- H₂* + Cl* → HCl* + H* step on the Ni/Si-terminated (111) facet of NiSi: r2SCAN+rVV10//rev-vdW-DF2 (remark: not checked against measurements) ΔE_r (each adsorbed species calculated separately) 0.73 eV
- corundum (Al₂O₃), Ce substitutional on Al (Ce_Al), at chemical potentials of 0 eV (Ce) and 0 eV (Al) with respect to the elemental reference phases: r2SCAN with HSE06 band edges (remark: the defect may not keep this charge in a larger cell; not checked against measurements) formation energy at the VBM for charge state +2 -0.68 eV
- free-standing (001) slab of polar orthorhombic (Pca21) HfO₂ with 4 cation layers, polar axis [001], positive face: F⁻ added, negative face: O → F, 1 each per 26 Å²: one-shot HSE06 on r2SCAN+rVV10 orbitals and geometries (remark: not checked against measurements) surface energy γ (mean of both faces, relative to the crystal and free HF and H2O at 0 K) 1.06 J m-2, formation energy relative to bulk monoclinic P21/c and gas-phase HF and H₂O at 0 K 506.1 meV per cation, parent-crystal ΔE vs. bulk monoclinic (P21/c) 71.9 meV per cation
- gaseous MnCl(CO)4, name: tetracarbonylchloromanganese: ωB97M-V without VV10//ωB97X-D3(BJ) (remark: not checked against measurements) static electronic polarizability (α_xx + α_yy + α_zz)/3 15.2 Å³
- two-quintuple-layer α-In₂Se₃ slab with stacking sequence AbBcA-BaCcB and both tetrahedral sides turned away from the van der Waals gap, P_⊥ = 8 GPa, sites bottom → top, anions uppercase: rev-vdW-DF2 (remark: not checked against measurements; rough, as the gap is nearly or fully closed; a layer's own planes slip at some shifts, so it may keep its form only by symmetry; the stacking is a saddle in r2SCAN+rVV10 once the layers' own planes may shear) valence band edge referenced to the upper vacuum level -4.709 eV, vacuum-aligned CBM (top-side vacuum reference) -4.721 eV
- gas-phase dissociation B(SMe)3 → B(SMe)2 + SMe: PBE0-D3(BJ)//ωB97X-D3(BJ) (remark: not checked against measurements) bond dissociation energy at 0 K 4.12 eV
- the aqueous equilibrium [Hf(OH)4(H2O)2] + NCS⁻ + H⁺ ⇌ [Hf(NCS)(OH)3(H2O)2] + H2O, ligand, in any protonation state: thiocyanate: ωB97M-V/SMD//B3LYP-D4 with 12 explicit outer waters plus a DLPNO-CCSD(T) correction found without them (remark: not checked against measurements, and ωB97M-V/SMD's mean absolute error on binding constants is 1.8 log units) log K_eq at 25 °C 6.3
- amorphous InGaO_x (In/Ga = 3/1), Ga atom (neighbours O at 1.82, 1.82 and 1.84 Å; H at 1.61 Å; nearest metal Ga at 2.85 Å; 1.61 Å from the defect) at an O vacancy holding one H (charge +1; as H on metal; the missing O was bonded to 1 In and 2 Ga; nearest metals Ga at 1.8 Å, Ga at 2.2 Å, In at 2.3 Å, In at 3.2 Å and Ga at 3.2 Å): r2SCAN ΔSCF (remark: not checked against measurements; a learned potential made the glass; without the cell's charged background, about 0.2 eV higher per unit of positive charge) Ga 2p binding energy relative to the average for gallium in the defect-free film 0.48 eV
- Os in P6₃/mmc, γ-line for a rigid shift of 1/3[1̄21̄0] on the (101̄0) plane, in-plane biaxial strain of −2% (negative = compressive): LDA on r2SCAN geometries (remark: not checked against measurements) unstable stacking-fault energy, also relaxed sideways 1392 mJ/m²
- Na_i in Si-rich a-SiN:H with 13 at.% H, charge 0 e, most stable site in each amorphous cell, cell-averaged: DD-PBE0 on r2SCAN geometries (remark: not checked against measurements; the glass is a bond-switching model; charge or spin leaves the guest in some cells) dissolution energy with respect to a free Na atom -0.98 eV
- amorphous In-Ga-Zn oxide (In:Ga:Zn = 2:1:1), O atom (bonded to 3 In and 1 Zn; 3.82 Å from the defect) at an O vacancy holding one H (charge +1; as H on metal; the missing O was bonded to 1 In, 1 Ga and 2 Zn; nearest metals In at 1.9 Å, Zn at 2.0 Å, Zn at 2.1 Å, Ga at 2.2 Å and Ga at 3.6 Å): DFT-r2SCAN (remark: not checked against measurements; a learned potential made the glass; without the cell's charged background, about 0.2 eV higher per unit of positive charge; with the core hole its sign may differ) initial-state contribution to the O 1s binding energy shift from the average over O atoms in the defect-free film 0.24 eV, change in the atom's initial-state O 1s binding energy on introducing the defect 0.49 eV
- aqueous cleavage of the Si-O bond of SiF2-O in the ring SiF2O(SiH2O)4 (a cluster model of SiO2) by HF with H3O⁺, associative route in 1 M pre-associated etchant with 3 extra explicit solvent waters: r2SCAN-D4/SMD//B3LYP-D4 (remark: this method missed its lab check) Gibbs free energy barrier at 25 °C (largest rise from the reactants or any preceding minimum) 51.0 kJ mol⁻¹, log10 of the pseudo-first-order Eyring rate constant per bond in s⁻¹ at 25 °C and 1 mol/L preassociated etchant 3.9
- N on O's site in amorphous InGaZnO4 (cooled at 270 K/ps), at an O site originally bonded to Zn at 2.00 Å, Zn at 2.00 Å, In at 2.09 Å, Ga at 2.26 Å: HISS (remark: a learned potential made the glass; not checked against measurements, and a related check on crystals missed; one site in one model; includes a lasting rearrangement of the glass) E_c − ε(+1/−1) 0.80 eV, ε(+1/−1) − E_v 2.36 eV
- gas-phase dissociative electron attachment e⁻ + MoMeCl2 → MoMeCl⁻ + Cl: CCSD(T)//ωB97X-D3(BJ) (remark: not checked against measurements) thermodynamic energy threshold E_thr at 0 K 2.46 eV
- the gas-phase reaction Al(CH3CH(CH2)CH3)2(acac) → Al(CH3CH(CH2)CH3)(acac) + CH3CH(CH2)CH3, acac: acetylacetonate: optB88-vdW//PBE0-D3(BJ) (remark: not checked against measurements) enthalpy of reaction at 298 K 301.5 kJ mol⁻¹
- Mo(110), with half a layer of O in threefold hollows (2×1), O atom (in CO; bonded to C) of reacted Mo(CO)6 (split into C5MoO5 (on Mo and O) and CO (on Mo)), coverage 0.89 per nm²: PBEsol ΔSCF on r2SCAN+rVV10 geometries (remark: not checked against measurements; other products may be lower) O 1s XPS chemical shift (work function of the adsorbate-free surface added) from O bound to C in gas-phase molybdenum hexacarbonyl -3.20 eV